First-principles data

crystal & symmetry & case & theory & remark & result \\
\hline
GaAl & Pm & Cd substituting for Al (next to 8 Al and 4 Ga), 1 in 16 & PBEsol & - & substitution energy E$_{sub}$ 0.41 eV \\
tetragonal lanthanum oxide chloride & P4/nmm & S incorporated on the Cl sublattice, 1-in-16 replacement & r2SCAN+D3(BJ)-ATM & - & net spin magnetic moment per cell 1 μB; maximum local spin moment 0.667 μB \\
TiTaAl$_{4}$ & Amm2 & - & PBE & - & mean density of states in a window of roughly ±0.4 eV centred on E$_{F}$ 0.428 states/eV per atom \\
SiGe$_{3}$ & Cm & - & PW91 & doubtful: it includes the strain energy of another functional's geometry & enthalpy of formation 0.10 eV/atom \\